1. clean wz-ZnO(10-10) surface, surface Zn atom (bonded to 3 O, and to F of the adsorbate; level with the adsorbate-free surface's top heavy atom) beside the adsorbed product of the step WF6 → WF5* + F*, surface coverage 0.75 nm⁻²: r²SCAN+rVV10 (remark: the product may have lower forms) d_min(Zn–O) 1.89 Å, largest bonded Zn–O distance 2.05 Å, interatomic distance of the Zn-F bond (substrate to adsorbate) 2.09 Å